Simulation summary

When NbN on nitride planes Al·Ga·Al·Ga·Al·Ga·Al·Ga·Al·Ga·Al on GaN at +0% strain, In in channel plane 5 is calculated with LDA (remark: planes in order from the GaN), the sheet density is 6.91 10¹²/cm², the mean barrier height is 1.19 eV, the least buckling of a nitride plane is 0.54 Å, the depth of the electron gas is 9.60 Å and the subband splitting is 0.811 eV. When the +0%-strained GaN channel containing indium in plane 5, under an 11 ML aluminum nitride barrier capped with TiN is calculated with PBE (remark: planes in order from the GaN), the sheet density is 24.0 10¹²/cm², the least buckling of a nitride plane is 0.58 Å and the depth of the electron gas is 9.88 Å.